DFT results

According to vdW-DF3-opt1, Hf2Ge in I4/mcm (-1.5% uniaxial strain along [110]) has an elastic strain energy of 3.171 meV per atom and a uniaxial stress (tension positive) of -3.344 GPa.
At the LAK level, Ti3Ir2PdGaAl2 in Amm2 shows an atomic volume of 16 Å3/atom.
According to PET-OMAD-S (machine-learned potential), Sc8Ru6CoRh in Cmmm (+1.5% uniaxial strain along [010]) has an atomic volume of 16 Å3/atom.
According to PET-OMat-S (machine-learned potential), Co4Pt5Ni in P2/m has a B0 of 164 GPa.
According to DFT-HSE06, Ni2AgCu5 in C2/m (+1% biaxial strain in the (010) plane) has a DOS within ~0.2 eV of EF of 0.249 states/eV per atom, a spin polarization ratio near the Fermi energy of -13.70 % and a largest on-site spin moment of 0.881 Bohr magnetons.
At the PBEsol+D3(BJ) level, ordered CuIn0.5Al0.5SSe in P1 shows an electron band mass of 0.10 mₑ.
According to DFT-PBEsol, Cu2InMnSe4 in I-42m has a DOS within ~0.2 eV of EF of 0.308 states/eV per atom, a spin polarization ratio near the Fermi energy of 99.22 % and a largest on-site spin moment of 3.719 Bohr magnetons.
At the DFT-PBEsol level, Mn4Fe2GaSn in Pmmm shows a net spin moment of 1.5 μB per atom.
According to DFT-r2SCAN, FePt3Pd8 in P2/m (on the lattice of FePt3Ni8) has a DOS within ~0.4 eV of EF of 0.919 states/eV per atom, a spin polarization ratio near the Fermi energy of -12.21 % and a largest on-site spin moment of 3.237 Bohr magnetons.
At the PBEsol+DMFT level, MnNi5 in P-62m (-2.25% biaxial strain in the (0001) plane) shows a theoretical energy band gap of 0.0 eV.
According to DFT-HSE06, LaSc2Si4 in Immm (-1.5% biaxial strain in the (001) plane) has a DOS within ~0.2 eV of EF of 0.310 states/eV per atom.
At the PET-OMAD-S+D3(BJ) (machine-learned potential) level, BeCu2GeTe4 in I-4 shows a frequency of the lowest Γ-point optical mode (negative values denote imaginary frequencies) of 54.12 cm-1.
At the DFT-PBEsol level, TiCo4Ga3 in Pmmm shows an atomic volume of 12 Å3/atom.
According to MACE-MPA-0 (machine-learned potential), ordered Zr0.5Hf0.5WC2 in C2/m has an atomic volume of 11 Å3/atom.
At the DFT (LDA) level, Zr4N3O in Cmmm shows a theoretical energy band gap of 0.0 eV.
According to DFT-HSE06, Sr2TiBiSe6 in R-3 (remark: doubtful: the average over energy may be far from the value at the Fermi level itself, and can even change the other way) has a DOS within ~0.2 eV of EF of 0.485 states/eV per atom.